First-principles data

crystal	system	theory	remark	formation plus migration energy for long-range diffusion, from the lowest-energy site, charge state +1 [eV]
interstitial H in amorphous InGaZnO4	168-atom sample no. 8, Fermi level at the conduction band minimum, against ½H2	r2SCAN meta-GGA	a learned potential made the glass; the activation energy is too high, to judge by measurements; corrected for the glass's own relaxation	0.03
hydrogen interstitial (H_i) in a-In-Ga-Sn-O with In:Ga:Sn = 4:1:1	155-atom sample no. 2, Fermi level at the conduction band minimum, against ½H2	HSE06 (relaxed in HSE06)	a learned potential made the glass; the activation energy is too high, to judge by measurements on In-Ga-Zn oxides	-0.16
H interstitial in an amorphous In-Sn mixed oxide (In:Sn = 9:1 by moles of metal)	153-atom sample no. 2, Fermi level at the conduction band minimum, against ½H2	HISS	a learned potential made the glass; the activation energy is too high, to judge by measurements on In-Ga-Zn oxides	-0.16